Calculated properties

| Crystal | Method | Largest interstitial void radius, measured to the nearest nucleus [angstrom] |
|---|---|---|
| Σ7 (0001) twist grain boundary in hcp Hf | r²SCAN | 2.28 |